{"formula": "isolated slab with 10 metal-atom layers built from bulk P21/c Hf0.5Zr0.5O2 in the (111) orientation", "case": "Hf and Zr in alternate planes, bare", "xc": "r²SCAN+rVV10", "remark": "not checked against measurements", "mean cation Bader charge in cation layer 1 (counted from the face with the higher vacuum level) [e]": 2.62, "mean cation Bader charge in cation layer 2 (counted from the face with the higher vacuum level) [e]": 2.66, "mean cation Bader charge in cation layer 3 (counted from the face with the higher vacuum level) [e]": 2.66, "mean cation Bader charge in cation layer 4 (counted from the face with the higher vacuum level) [e]": 2.66, "mean cation Bader charge in cation layer 5 (counted from the face with the higher vacuum level) [e]": 2.66, "mean cation Bader charge in cation layer 6 (counted from the face with the higher vacuum level) [e]": 2.66}
{"formula": "free-standing (001) slab of polar orthorhombic (Pca21) ZrO2 with 2 cation layers", "case": "polar axis c, in-plane lattice relaxed, with areas as cut, bare, faces named by its polarization as cut", "xc": "r²SCAN+rVV10", "remark": "not checked against measurements; the film left that phase as it relaxed, and what it became depends on the search", "mean cation Bader charge in cation layer 1 (counted from the polarization's positive face) [e]": 2.61, "mean cation Bader charge in cation layer 2 (counted from the polarization's positive face) [e]": 2.61}
{"formula": "free-standing (110) slab of tetragonal (P42/nmc) HfO2 with 6 cation layers", "case": "indexed on a 3.6 × 3.6 × 5.2 Å cell, 2×1 cell, bare, held to its symmetry", "xc": "r²SCAN+rVV10", "remark": "not checked against measurements; keeps its phase only while its symmetry is held", "mean cation Bader charge in cation layer 1 (counted from the surface, mean of both faces) [e]": 2.59, "mean cation Bader charge in cation layer 2 (counted from the surface, mean of both faces) [e]": 2.67, "mean cation Bader charge in cation layer 3 (counted from the surface, mean of both faces) [e]": 2.66}